According to PBEsol, GaZnHf2 (P4/mmm) has a formation energy of -0.3 eV/atom.
At the SevenNet-0 (machine-learned potential) level, Zn3Ta (P4/mmm) (remark: doubtful: it relaxed to a cell whose proportions differ from the given one's by over 8%) shows a volume of 15 Å³/atom.
At the OFR2 level, NbZr2 (Cmcm) shows a volume of 21 Å³/atom.
At the LDA level, K2SrMgP2 (P-4m2) (remark: doubtful: it includes the strain energy of another functional's geometry) shows a formation energy of -0.7 eV/atom.